We ran r2SCAN on Nb5Si2 (space group #12) and found that its mean atomic volume is 17.1 Å3/atom.
We ran r2SCAN on the (021) facet of Mn2O(PO4) (space group #15) and found that its surface energy is 0.92 J m-2.